{"formula": "trigonal V2N", "sg": "P-31m", "case": "vacancy-mediated migration of Ta, substituting for V, as a complex with a vacant V site", "xc": "r²SCAN", "remark": "this method missed its lab check", "extrinsic diffusion activation energy (fixed vacancy concentration) [eV]": 2.56}
{"formula": "orthorhombic ZrSi2", "sg": "Cmcm", "case": "vacancy-mediated migration of Pd, substitutional on the Si site, bound to V_Si, lattice parameters c < a < b", "xc": "optB86b-vdW on r2SCAN geometries", "remark": "the same calculation in r2SCAN missed its lab check", "extrinsic diffusion activation energy (fixed vacancy concentration) [eV]": 1.57}
{"formula": "cubic Al3Sc", "sg": "Pm-3m", "case": "vacancy-mediated migration of Re, substituting for Al, as a complex with a vacant Al site", "xc": "r²SCAN", "remark": "this method missed its lab check", "extrinsic diffusion activation energy (fixed vacancy concentration) [eV]": 2.42}
{"formula": "orthorhombic TiSi", "sg": "Pnma", "case": "vacancy-mediated migration of Hf, Ti-site substitution plus Ti vacancy, b < c < a cell convention", "xc": "r²SCAN", "remark": "this method missed its lab check", "extrinsic diffusion activation energy (fixed vacancy concentration) [eV]": 3.45}
{"formula": "hexagonal Ti5Si3", "sg": "P63/mcm", "case": "vacancy-mediated migration of Ga, substituting for Ti, as a complex with a vacant Ti site", "xc": "PBEsol on r2SCAN geometries", "remark": "the same calculation in r2SCAN missed its lab check; an upper bound", "extrinsic diffusion activation energy (fixed vacancy concentration) [eV]": 2.23}
{"formula": "MoP", "sg": "P-6m2", "case": "W migration by the vacancy mechanism, on Mo's site, paired with a vacancy of Mo", "xc": "optB86b-vdW on r2SCAN geometries", "remark": "the same calculation in r2SCAN missed its lab check; a structure wasn't relaxed in its final electronic state", "extrinsic diffusion activation energy (fixed vacancy concentration) [eV]": 4.21}
{"formula": "trigonal Ni2Al3", "sg": "P-3m1", "case": "vacancy-mediated migration of Ir, substituting for Al, as a complex with a vacant Al site", "xc": "RPBE on r2SCAN geometries", "remark": "the same calculation in r2SCAN missed its lab check", "extrinsic diffusion activation energy (fixed vacancy concentration) [eV]": 1.00}
{"formula": "tetragonal Ru2Al3", "sg": "I4/mmm", "case": "vacancy-mediated migration of Cr, substituting for Ru, as a complex with a vacant Ru site", "xc": "optB86b-vdW on r2SCAN geometries", "remark": "the same calculation in r2SCAN missed its lab check; an upper bound", "extrinsic diffusion activation energy (fixed vacancy concentration) [eV]": 2.97}
{"formula": "cubic OsAl", "sg": "Pm-3m", "case": "vacancy-mediated migration of Hf, Hf substituting for Os together with an Os vacancy as the initial state, whose lowest-energy solute-vacancy complex places Hf on an Al site", "xc": "optB86b-vdW on r2SCAN geometries", "remark": "the same calculation in r2SCAN missed its lab check; an upper bound", "extrinsic diffusion activation energy (fixed vacancy concentration) [eV]": 2.76}
{"formula": "orthorhombic RhSi", "sg": "Pnma", "case": "vacancy-mediated migration of Pd, Si sublattice, paired with V_Si, lattice parameters b < a < c", "xc": "PBEsol on r2SCAN geometries", "remark": "the same calculation in r2SCAN missed its lab check", "extrinsic diffusion activation energy (fixed vacancy concentration) [eV]": 0.27}
{"formula": "hexagonal NbB2", "sg": "P6/mmm", "case": "vacancy-mediated migration of Fe, substituting for Nb, as a complex with a vacant Nb site", "xc": "PBEsol on r2SCAN geometries", "remark": "the same calculation in r2SCAN missed its lab check; an upper bound", "extrinsic diffusion activation energy (fixed vacancy concentration) [eV]": 4.83}
{"formula": "hexagonal TaB2", "sg": "P6/mmm", "case": "vacancy-mediated migration of Ru, substituting for Ta, as a complex with a vacant Ta site", "xc": "RPBE on r2SCAN geometries", "remark": "the same calculation in r2SCAN missed its lab check", "extrinsic diffusion activation energy (fixed vacancy concentration) [eV]": 4.61}
{"formula": "ZrC", "sg": "Fm-3m", "case": "W migration by the vacancy mechanism, on Zr's site, paired with a vacancy of Zr", "xc": "RPBE on r2SCAN geometries", "remark": "the same calculation in r2SCAN missed its lab check; a lower path may be missing", "extrinsic diffusion activation energy (fixed vacancy concentration) [eV]": 5.00}
{"formula": "cubic IrAl", "sg": "Pm-3m", "case": "vacancy-mediated migration of Ag, substituting for Al, as a complex with a vacant Al site", "xc": "RPBE on r2SCAN geometries", "remark": "the same calculation in r2SCAN missed its lab check; may not be converged with the cell's size", "extrinsic diffusion activation energy (fixed vacancy concentration) [eV]": 2.56}
{"formula": "Ta2C", "sg": "P-3m1", "case": "Be migration by the vacancy mechanism, on Ta's site, paired with a vacancy of Ta", "xc": "RPBE on r2SCAN geometries", "remark": "the same calculation in r2SCAN missed its lab check", "extrinsic diffusion activation energy (fixed vacancy concentration) [eV]": 2.24}
{"formula": "TiN", "sg": "Fm-3m", "case": "Sc migration by the vacancy mechanism, on Ti's site, paired with a vacancy of Ti", "xc": "optB86b-vdW on r2SCAN geometries", "remark": "the same calculation in r2SCAN missed its lab check", "extrinsic diffusion activation energy (fixed vacancy concentration) [eV]": 3.86}
{"formula": "cubic TaC", "sg": "Fm-3m", "case": "vacancy-mediated migration of Sn, substituting for Ta, as a complex with a vacant Ta site", "xc": "optB86b-vdW on r2SCAN geometries", "remark": "the same calculation in r2SCAN missed its lab check", "extrinsic diffusion activation energy (fixed vacancy concentration) [eV]": 5.13}
{"formula": "CoSi2", "sg": "Fm-3m", "case": "Ga migration by the vacancy mechanism, on Si's site, paired with a vacancy of Si", "xc": "RPBE on r2SCAN geometries", "remark": "the same calculation in r2SCAN missed its lab check; a structure wasn't relaxed in its final electronic state; a saddle isn't fully relaxed; an upper bound", "extrinsic diffusion activation energy (fixed vacancy concentration) [eV]": 1.40}
{"formula": "orthorhombic Ni2Si", "sg": "Pnma", "case": "vacancy-mediated migration of Ru, Ni sublattice, paired with V_Ni, lattice parameters b < a < c", "xc": "optB86b-vdW on r2SCAN geometries", "remark": "the same calculation in r2SCAN missed its lab check", "extrinsic diffusion activation energy (fixed vacancy concentration) [eV]": 1.33}
{"formula": "Ti2AlN", "sg": "P63/mmc", "case": "V migration by the vacancy mechanism, on Al's site, paired with a vacancy of Al", "xc": "r²SCAN", "remark": "this method missed its lab check; an upper bound", "extrinsic diffusion activation energy (fixed vacancy concentration) [eV]": 0.91}
{"formula": "orthorhombic NiSi", "sg": "Pnma", "case": "vacancy-mediated migration of Ca, Si sublattice, paired with V_Si, lattice parameters b < a < c", "xc": "PBEsol on r2SCAN geometries", "remark": "the same calculation in r2SCAN missed its lab check; an upper bound", "extrinsic diffusion activation energy (fixed vacancy concentration) [eV]": 0.74}
{"formula": "cubic NiSi2", "sg": "Fm-3m", "case": "vacancy-mediated migration of Rh, substituting for Si, as a complex with a vacant Si site", "xc": "r²SCAN", "remark": "this method missed its lab check; a lower, disordered structure isn't counted; may not be converged with the cell's size; an upper bound", "extrinsic diffusion activation energy (fixed vacancy concentration) [eV]": 1.95}
{"formula": "NbSi2", "sg": "P6222", "case": "Ir migration by the vacancy mechanism, on Nb's site, paired with a vacancy of Nb", "xc": "r²SCAN", "remark": "this method missed its lab check; an upper bound", "extrinsic diffusion activation energy (fixed vacancy concentration) [eV]": 4.56}
{"formula": "cubic RuSi", "sg": "Pm-3m", "case": "vacancy-mediated migration of Al, substituting for Si, as a complex with a vacant Si site", "xc": "optB86b-vdW on r2SCAN geometries", "remark": "the same calculation in r2SCAN missed its lab check", "extrinsic diffusion activation energy (fixed vacancy concentration) [eV]": 2.40}